Calculated properties

crystal  space group  functional  bulk modulus [GPa]
CsRbAu₆Se₄  Cm  SevenNet-l3i5 (machine-learned potential)  31
TiPtAl₂  P4/mmm  DFT (r2SCAN)  152
Co3AgCu4  Cm  EAM (force field)  130
MgZrBi  P4/nmm  DFT (r2SCAN)  67